DFT results

## monoclinic AlWO₄ (C2/m, #12), +0.5% (010) biaxial strain
r2SCAN+SOC results
calculated smallest direct gap: 1.418 eV